Simulation summary

- amorphous Ga₂O₃ (a-Ga₂O₃), O atom (neighbours Ga at 1.82 Å (which has 4 O), Ga at 1.87 Å (4 O), Ga at 2.11 Å (6 O)), pristine structure from quench run 5, 1 eV line broadening, absolute energy scale set by the measured peak of ZnO: r²SCAN with half a core hole (remark: not checked against measurements; a learned potential made the glass) O K-edge XANES peak height (absolute cross section, peak 1 of 4) 1.27 Mb, σ_abs at O K-edge peak 2 of 4 0.93 Mb, photoabsorption cross-section σ at the 3rd of 4 O K-edge peaks 0.97 Mb, peak absorption cross section σ_peak at the oxygen K edge (4th peak out of 4) 0.44 Mb
- the reaction HCOOH* → COOH* + H* on Rh(111) precovered with 2.5 Me-amd per nm², 1.57 nm² cell, Me-amd: N,N'-dimethylacetamidinate: harmonic transition-state theory on RPBE//rev-vdW-DF2 (remark: the barrier may be too high, as the path starts above the reactants' lowest state; any barrier to entering the layer is left out) log10(reaction probability per collision from the gas) at 300 °C, site blocking by the layer ignored -10.2
- reactant complex of the gas-phase ligand exchange Rh(EtCp)(cod) + AlCl3 → Rh(cod)Cl + Al(EtCp)Cl2, singlet; cod: 1,5-cyclooctadiene: r²SCAN-D4//ωB97X-D3(BJ) (remark: not checked against measurements) ΔH(298 K) relative to separated reactants -93.1 kJ/mol
- short-circuited Ru(0001)/Pca2_1-HfO₂(111)/Ru(0001) heterostructure, 6 cation planes thick, hcp Ru strained to fit the film, abrupt single-domain model, polarization counted from cubic fluorite, with 1/2 N added for each outermost cation at its top interface, polarized toward the top interface: r²SCAN+rVV10 (remark: not checked against measurements) polarisation along the film normal at mid-thickness as a proportion of its bulk value 114 %
- wurtzite AlN, (Nᵢ–Ge_Al) defect complex, charge -1, spin 1/2, about Cs symmetry, nucleus: N with 1 N at 1.47 Å, 1 Ge at 1.79 Å and 3 Al at 2.02 to 2.18 Å, part of the defect, 1.79 Å from the atom with the most spin: HSE06 (remark: this charge is never the stable one) net p-electron spin within the atom's projector augmented-wave sphere -0.006 electrons
- ZnO (P63mc) with Ge on 2.78% of the Zn sites (1.2×10²¹ cm⁻³), periodic array of neutral dopants, at the undoped r2SCAN lattice, site symmetry 3m, no spin-orbit coupling: HSE06 on r²SCAN geometries (remark: not checked against measurements; another form is close in energy, and other methods may prefer it) height of the Fermi level above the conduction band bottom in the undoped crystal with the same free-electron density and a uniform neutralising background 1.751 eV
- single W adatom on the Ta(110) surface alloy with 25 at.% Pd in the outermost layer: transition-state theory on PBEsol with r²SCAN+rVV10's prefactor (remark: not checked against measurements; the added element's arrangement is assumed) adatom hop rate per path along the easy diffusion direction at 25 °C 9.6e-11 s⁻¹, adatom hop rate per path along the easy diffusion direction at 100 °C 3.3e-06 s⁻¹, adatom hop rate per path along the easy diffusion direction at 250 °C 0.50 s⁻¹, adatom hop rate per path along the easy diffusion direction at 400 °C 370 s⁻¹
- non-crystalline In–Ga–Zn oxide with [In]:[Ga]:[Zn] = 3:2:1, In atom (bonded to 6 O; 3.22 Å from the defect) at an O vacancy holding one H (charge -1; as H on metal; the missing O was bonded to 2 In and 1 Ga; nearest metals Ga at 1.7 Å, In at 1.8 Å, In at 2.2 Å, Ga at 3.1 Å and Ga at 3.4 Å): r2SCAN (remark: not checked against measurements; a learned potential made the glass; it may ionize in a larger cell; metals trap two of the electrons, and in HSE06 such forms are almost never as stable as charge +1; without the cell's charged background, about 0.2 eV higher per unit of positive charge; with the core hole its sign may differ) initial-state In 1s core-level binding energy shift relative to the In average in the defect-free film -0.53 eV, initial-state In 1s core-level binding energy shift relative to the same atom in the defect-free structure -0.12 eV
- hexagonal Re [P6₃/mmc], Ga_Re defect: r2SCAN (remark: not checked against measurements) dissolution energy of Ga, referenced to bulk Ga 0.25 eV
- V_O + 2 H near the a-La₂O₃/a-SiO₂ interface, 1.6 Å from interface 1 on the amorphous SiO₂ side: HISS (remark: one site in one model; a metastable level in HSE06; the passivant doesn't stay bonded at the defect; its depth differs with its charge; the same calculation in HSE06 missed its lab check) (+2/+1) charge transition level above the a-La₂O₃ VBM 5.07 eV
- Si₃N₄ layer on the (001) surface of silicon, N vacancy (charge +1; 3.2 Å into the amorphous Si3N4 from the interface; nearest its centre are Si at 1.5 Å, Si at 1.6 Å and N at 2.3 Å) in a stack: PBEsol on HSE06 geometries (remark: atoms' shifts narrowly missed their lab check; one small model of the interface) defect-induced initial-state Si 2p core-level shift for one atom 1.5 Å from the defect center 0.40 eV, defect-induced initial-state Si 2p core-level shift for one atom 1.6 Å from the defect center 0.56 eV, defect-induced initial-state N 1s core-level shift for one atom 2.3 Å from the defect center 0.80 eV, defect-induced N 1s core-level binding energy shift (initial-state approximation, single atom at 2.4 Å from the defect centre, lower-valued of 2 groups there) 0.53 eV, defect-induced initial-state N 1s binding-energy shift for one atom 2.4 Å from the defect center (higher-valued of 2 site types at that distance) 0.66 eV, defect-induced initial-state N 1s core-level shift for one atom 2.8 Å from the defect center 0.58 eV
- O₃ on the α-quartz SiO₂(101̄0) surface with a vicinal silanol density of 7.6 per nm², not dissociated, surface concentration 0.76E14 cm-2: RPBE-D3//r²SCAN+rVV10 (remark: the same calculation in r2SCAN+rVV10 missed its lab check) adsorption energy E_ads (negative = exothermic) -0.15 eV
- CN adlayer on Al-terminated tetragonal D0₂₃ ZrAl₃(110), slab cell with a surface area of 1.47 nm²: rev-vdW-DF2 (remark: the surface itself rearranges; at best metastable in rev-vdW-DF2; may be far too high, as forms that rebuild the surface were set aside) work function for an areal density of 10.2 adsorbates per nm² 5.72 eV, mean atoms-in-molecules (Bader) net charge per adsorbate at 10.2 per square nanometre -1.98 e
- transfer of one hydrogen atom from HCOOH* to the surface, leaving COOH*, on Ru(0001) initially covered with 1.3 Cp rings/nm², slab cell with a surface area of 1.59 nm²: RPBE//rev-vdW-DF2 (remark: any barrier to entering the layer is left out) transition-state energy referenced to the vapour-phase reactant 0.49 eV
- clean Si(001)-(2×1) surface, band of the Si-H stretch of SiH bonded to three Si (one mode per cell) at the reacting site after the step SiH3Cl(g) → SiH2Cl* + H* (at neighbouring atoms of two dimers in one row (bare Si and bare Ge)), 2.4 nm² per periodic cell: rev-vdW-DF2 (remark: the product may have lower forms) mean bond distance of the stretching bonds 1.507 Å
- otherwise clean InN(112̄0) surface, reaction H* + H* → H2(g) (recombinative desorption) at two bonded surface atoms (In-H and N-H), in-plane supercell area 1.40 nm²: HSE06-D3(BJ)//r²SCAN+rVV10 (remark: r2SCAN+rVV10 missed its lab check on barriers) Ea 2.18 eV, reverse barrier height with respect to the products in their adsorbed state 0.81 eV
- amorphous In-Zn-O with In:Zn = 2:1, In atom (with a share of the trapped electrons; neighbours O at 2.13, 2.17, 2.19 and 2.33 Å; nearest metal In at 2.98 Å; 3.35 Å from the defect) at interstitial H (charge -1; as a hydroxyl; nearest metals In at 2.4 Å, In at 2.5 Å, Zn at 2.6 Å, In at 2.7 Å and In at 2.8 Å): r2SCAN (remark: a learned potential made the glass; it may ionize in a larger cell; metals trap two of the electrons, and in HSE06 such forms are almost never as stable as charge +1; includes a lasting rearrangement of the glass) change in atomic-sphere s occupancy Δns (same atom, with the defect minus without) 0.10
- rhombohedral AlF₃, S_F defect: r²SCAN with HSE06 band edges (remark: an unsure finite-size correction; the host's gap may be too narrow; this method missed its lab check) E(+/3+) - E_VBM 2.85 eV, E_CBM - E(+/3+) 7.66 eV
- gas-phase abstraction Cu(CH3NC(CH3)NCH3) + NH₂ → Cu(CH₃NC(CH₃)NCH₂) + NH₃, Me-amd: N,N'-dimethylacetamidinate: PBE0-D3(BJ)//ωB97X-D3(BJ) (remark: the same calculation in ωB97M-V missed its lab check on activation energies; the saddle lies below the separated products) ΔH‡ (298 K, doublet path, vs. separated reactants) -142.3 kJ/mol
- M-phase (P21/c) HfO₂ (001) film with 6 layers of metal ions and vacuum on both sides, 2×1 surface cell, unpassivated surfaces, 1 Ta_Hf and 1 N_O co-doping per 53 Å² supercell, dopants in the central layers of the slab: r²SCAN+rVV10 (remark: not checked against measurements) mean effective coordination number (ECoN) of Ta 6.0, mean tantalum bond length ⟨d⟩ 2.044 Å, ⟨q_Bader⟩ of Ta 2.87 e, mean cation CN of N 4, mean nitrogen bond length ⟨d⟩ 2.160 Å, ⟨q_Bader⟩ of N -1.63 e
- gaseous TiI3, name: titanium triiodide: binary-encounter-Bethe (BEB) theory on G0W0 levels//ωB97X-D3(BJ) (remark: not checked against measurements) total electron ionization cross section at 70 eV 19.6 Å², total electron ionization cross section at 100 eV 18.0 Å², total electron ionization cross section at 200 eV 13.3 Å², total electron ionization cross section at 500 eV 7.37 Å², total electron ionization cross section at 1000 eV 4.37 Å²
- gas-phase abstraction Sc(acac)3 + H → Sc(CH3C(O)CHC(CH2)O)(acac)2 + H2, acac: acetylacetonate: PW6B95-D3(BJ)//ωB97X-D3(BJ) (remark: the same calculation in ωB97M-V missed its lab check on activation energies) ΔH‡ (298 K, doublet path, vs. separated reactants) 18.4 kJ/mol
- amorphous Ga-Zn oxide (Ga:Zn = 1:2), metal with a share of the trapped electrons at an O vacancy holding one H (charge -1; with two electrons trapped on metals): LAK ΔSCF on r²SCAN geometries (remark: not checked against measurements; a learned potential made the glass; without the cell's charged background, about 0.2 eV higher per unit of positive charge; some sites may ionize in a larger cell; some sites include a lasting rearrangement of the glass; most sites are probably less stable than at charge +1) avg. ΔBE(Zn 2p) (3 sites bonded to 2 O, vs. mean Zn BE of the defect-free film) 0.15 eV, avg. ΔBE(Zn 2p) (21 sites bonded to 3 O, vs. mean Zn BE of the defect-free film) -0.17 eV
- non-crystalline In–Ga–Zn oxide with [In]:[Ga]:[Zn] = 1:4:1, O atom (bonded to 2 Ga and 1 Zn; 3.23 Å from the defect) at an O vacancy (charge +2; the missing O was bonded to 2 Ga and 1 Zn; nearest metals Ga at 2.3 Å, Zn at 2.4 Å, Ga at 2.6 Å, Ga at 3.5 Å and Ga at 3.6 Å): HSE06 on r²SCAN geometries (remark: such values missed their lab check; a learned potential made the glass) ¹⁷O quadrupole coupling C_Q (eQV_zz/h) 5.99 MHz